Simulation summary

formula & system & theory & remark & shortest bond length Al-Ru [Å] & longest bond length Al-Ru [Å] & bond length Al-Al [Å] & bond length Al-O (to the adsorbate) [Å] \\
\hline
pristine RuAl (110) facet & surface Al atom (bonded to 6 Ru and Al, and to O of the adsorbate; 0.1 Å above the adsorbate-free surface's top heavy atom; one of 2 alike) beside intact adsorbed Si(OEt)4, θ = 1.00 nm⁻² & r²SCAN+rVV10 & at best metastable, as a reacted form is lower & 2.59 & 2.66 & 2.94 & 1.89 \\